LAK on r2SCAN geometries predicts that an In atom (neighbours O at 2.09, 2.09, 2.12, 2.13 and 2.30 Å; nearest metal Zn at 3.06 Å; 4.6 Å from the defect) at an O vacancy (charge +1; the missing O was bonded to 2 In, 1 Ga and 1 Zn; nearest metals Zn at 1.7 Å, Ga at 1.9 Å, In at 2.3 Å, In at 2.7 Å and Zn at 3.8 Å) in amorphous InGaZnO4 of low density (5.53 g/cm³) (remark: a learned potential made the glass; this form is never the stable one in HSE06) has a local s spin magnetization inside the PAW sphere of 0.002 electrons, a p contribution to the atom's net spin in its projector augmented-wave (PAW) sphere of 0.000 electrons and a d component of the site-projected spin magnetisation (PAW sphere) of 0.000 electrons.